Calculated properties

compound & space group & case & functional & result \\
\hline
CdCu$_2$S$_4$Si & #121 & - & WC & average electron effective mass 0.17 m₀ \\
Pt6FeCo5 & Immm & on the lattice of Mn6FeCo5 & PBEsol & magnetic moment 0.7 μ_B/atom \\